Simulation summary

Compound	System	Theory	Remark	Intensity-weighted mean harmonic frequency [cm⁻¹]
α-cristobalite SiO2(101) with 4.9 single silanols per nm²	band of the symmetric C-H stretch of CH3 bonded to C (mixed with the symmetric C-H stretch of CH2 bonded to C and N; 2 modes per cell) at the reacting site after the step O-SiMe3* + SiH2(NEt2)2 → O-SiH2(NEt2)* + SiMe3(NEt2) (earlier: SiMe3(NMe2) binds at O-H and loses NMe2 as HNMe2), 1.6 nm² cell	rev-vdW-DF2	such values missed their lab check in r2SCAN+rVV10; the product may have lower forms	2938